According to HISS, interstitial O near the interface of amorphous HfO2 on amorphous InGaZnO4 (4.5 Å into the amorphous InGaZnO4 from interface 2, bonded to 2 O at charge +2, bonded to 1 In + 2 Zn at charge -2, Fermi level at the VBM of amorphous InGaZnO4, against O2 molecules) (remark: one site in one model; not converged with the cell's size; not checked against measurements) has a formation energy (charge +2) of -1.49 eV and a formation energy (charge +1) of -0.56 eV.
At the optB88-vdW//rev-vdW-DF2 level, CH3C(CH)NH2 adsorbed on the Pt(111) surface (remark: the same calculation in rev-vdW-DF2 missed its lab check) shows a formation energy (against CH4(g), NH3(g) and H2(g)) of 1.89 eV.
At the rev-vdW-DF2 level, AlFI3 on Al-terminated ZrAl3(110) with the ZrAl₃-type (D0₂₃) structure (remark: this method missed its lab check; some starts fell apart, so it may be short-lived) shows a formation energy (against Al(s), HF(g), HI(g) and H2(g)) of -6.39 eV.
At the DFT (r2SCAN) level, an O vacancy near the interface of HfO2/SiO2 on Si(001) (0.1 Å into the amorphous SiO2 from interface 3, the second interface of SiO2 with HfO2, at a site bonded to 3 Hf, Fermi level at the VBM of Si, against O2 molecules) (remark: one site in one model; not checked against measurements) shows a formation energy (charge +1) of 6.08 eV and a formation energy (charge 0) of 6.23 eV.
At the HISS level, Cl on O's site in amorphous In-Ga-Zn oxide (In:Ga:Zn = 5:1:3) (at an O site originally bonded to Zn at 1.99 Å, In at 2.05 Å, In at 2.09 Å, Fermi level at the conduction band minimum, against ½Cl2 and ½O2) (remark: a learned potential made the glass; not checked against measurements; one site in one model; includes a lasting rearrangement of the glass) shows a formation energy (charge +1) of 1.01 eV.
According to rev-vdW-DF2, SiI* on Si-terminated Mo3Si(110) precovered with 17.7 Si*/nm² (slab cell with a surface area of 1.35 nm²) (remark: this method missed its lab check on clean surfaces; the surface itself rearranges; the search may have missed a lower arrangement of the layer) has a formation energy (against SiH4(g), HI(g) and H2(g)) of -1.53 eV and a change in adsorption energy from the clean surface (positive if weaker) of 0.07 eV.
According to HISS, oxygen vacancy near the HfO2/GaN(0001) interface (a-HfO2/GaN(0001) Ga-face, interface 1, 3.7 Å into the a-HfO2, site bonded to 3 Hf, EF = E_VBM(GaN), O2 molecule reference) (remark: one site in one model; not checked against measurements) has a formation energy (charge 0) of 6.64 eV.
At the rev-vdW-DF2 level, IrO(CH2CHCH2) adsorbed on the Ir(100) surface (remark: this method missed its lab check) shows a formation energy (against Ir(s), CH4(g), H2O(g) and H2(g)) of 2.50 eV.
According to rev-vdW-DF2, atomic Al adsorbed on Al/Sc-terminated Al3Sc(111) precovered with 15.3 Al per nm² (slab cell with a surface area of 2.03 nm²) (remark: this method missed its lab check on clean surfaces; an adsorbed state may be short-lived) has a formation energy (against Al(s)) of 0.39 eV.
According to DFT (r2SCAN), GeO2/Ge(110) interface with a nearby oxygen vacancy (depth 4.4 Å in a-GeO2 from interface 1, site with 2 Ge bonds, Fermi level at the Ge valence-band maximum, referenced to O2 molecules) (remark: one site in one model; not checked against measurements) has a formation energy (charge +2) of 4.44 eV, a formation energy (charge +1) of 4.31 eV and a formation energy (charge 0) of 3.01 eV.
According to HISS, N_O near the a-HfO2/a-InGaZn4O7 interface (0.2 Å into the amorphous InGaZn4O7 from interface 2, at a site bonded to 2 Hf + 1 Zn, Fermi level at the VBM of amorphous InGaZn4O7, against N2 molecules and O2 molecules) (remark: one site in one model; not converged with the cell's size; not checked against measurements) has a formation energy (charge +5) of -7.29 eV.
According to optB88-vdW//rev-vdW-DF2, NiCl adsorbed on Si-terminated NiSi2(111) precovered with 15.6 Ni per nm² (1.15 nm² cell) (remark: the same calculation in rev-vdW-DF2 missed its lab check on clean surfaces) has a formation energy (against Ni(s), HCl(g) and H2(g)) of -0.96 eV and a change in adsorption energy from the clean surface (positive if weaker) of 0.40 eV.
At the DFT (r2SCAN) level, Zn_Si near the a-SiO2/a-InGaZnO4 interface (5.7 Å into the amorphous SiO2 from interface 2, at a site bonded to 4 O, Fermi level at the VBM of amorphous InGaZnO4, against hcp Zn and Si) (remark: one site in one model; not checked against measurements) shows a formation energy (charge 0) of 8.98 eV and a formation energy (charge -1) of 9.83 eV.
At the r²SCAN+rVV10//rev-vdW-DF2 level, CH2CHCHC adsorbed on the (131) surface of C54-phase TiSi2 with mixed Si/Ti termination (lattice parameters a < b < c) (remark: the same calculation in rev-vdW-DF2 missed its lab check) shows a formation energy (against CH4(g) and H2(g)) of 3.83 eV.
At the HISS level, Ge on Si's site near the interface of SiO2 on Si0.5Ge0.5(001) strained to Si (2.2 Å into the amorphous SiO2 from interface 1, at a site bonded to 4 O, Fermi level at the VBM of Si0.5Ge0.5, against Ge and Si) (remark: one site in one model; not checked against measurements) shows a formation energy (charge 0) of 3.89 eV.
At the optB88-vdW//rev-vdW-DF2 level, Co(CH3CH(CH3)NCHCNCH(CH3)CH3)/CoSi2(110) (Co/Si-terminated) (remark: the same calculation in rev-vdW-DF2 missed its lab check) shows a formation energy (against Co(s), CH4(g), NH3(g) and H2(g)) of 5.17 eV.
According to hybrid DFT (HSE06), a polar-face SiO2/4H-SiC structure with one Si atom near the interface replaced by C (2.3 Å into the amorphous SiO2 from interface 2, the C face, (000-1), of 4H-SiC against SiO2, at a site bonded to 4 O, Fermi level at the VBM of 4H-SiC, against graphite and Si) (remark: one site in one model; includes a wider rearrangement of the stack; involves a charge that breaks a bond of the interface's own; not converged with the cell's size; not checked against measurements) has a formation energy (charge -1) of 10.26 eV and a formation energy (charge -2) of 12.74 eV.
At the r²SCAN+rVV10//rev-vdW-DF2 level, adsorbed Al(CH<sub>3</sub>CH(CH<sub>2</sub>)CH<sub>3</sub>)3Cl on the Al–Ru-terminated (110) surface of RuAl (remark: the same calculation in rev-vdW-DF2 missed its lab check; the slab's lower magnetic state isn't used) shows a formation energy (against Al(s), CH4(g), HCl(g) and H2(g)) of 5.25 eV.
According to hybrid DFT (HSE06), a P-site vacancy close to the HfO2/InP(001) interface (In-terminated substrate) (2.0 Å into the InP from interface 2, the lower cation-terminated (001) face of InP against HfO2, at a site bonded to 4 In, Fermi level at the VBM of InP, against black P) (remark: one site in one model; includes a wider rearrangement of the stack; not converged with the cell's size; not checked against measurements) has a formation energy (charge -4) of 9.52 eV.
According to rev-vdW-DF2, CH3CHCH3(ads) on Ni2Al3(10-11) with Al termination (remark: this method missed its lab check) has a formation energy (against CH4(g) and H2(g)) of 1.05 eV.
At the hybrid DFT (HSE06) level, interstitial O in amorphous In-Ga-Zn oxide (In:Ga:Zn = 2:3:1) (at a site where it rests at charge 0 as a peroxide ion, with O bonded to Ga at 2.09 Å, In at 2.26 Å, In at 2.42 Å, and O bonded to In at 2.18 Å, In at 2.28 Å, Fermi level at the conduction band minimum, against ½O2) (remark: a learned potential made the glass; not checked against measurements, and a related check on crystals missed; one site in one model; includes a lasting rearrangement of the glass) shows a formation energy (charge -2) of -1.52 eV.
According to HSE06 (relaxed in HSE06), the chlorine-on-oxygen substitutional defect in amorphous indium-gallium-zinc oxide (In:Ga:Zn molar ratio of 3:1:1) (site-averaged, Fermi level at the conduction band minimum (n-type limit), ½Cl2 and ½O2 references) (remark: a learned potential made the glass; not checked against measurements; some sites trap no further electrons) has a formation energy (charge +1) of 1.32 eV.
According to hybrid DFT (HSE06), an As vacancy near the interface of In0.5Ga0.5As strained in-plane to the InP(001) lattice (3.7 Å into the In0.5Ga0.5As from interface 1, at a site bonded to 2 Ga + 2 In, Fermi level at the VBM of In0.5Ga0.5As, against grey As) (remark: one site in one model; the defect moves or rebonds away from this site; not converged with the cell's size; not checked against measurements) has a formation energy (charge -3) of 5.73 eV.
At the hybrid DFT (HSE06) level, P replacing In near the interface of Al2O3 on In-terminated InP(001) (0.4 Å into the InP from interface 1, the upper cation-terminated (001) face of InP against Al2O3, at a site bonded to 3 O + 2 P, Fermi level at the VBM of InP, against black P and tetragonal In) (remark: one site in one model; includes a wider rearrangement of the stack; a hybrid's energy for a metal is a doubtful reference; not checked against measurements) shows a formation energy (charge +2) of -0.44 eV.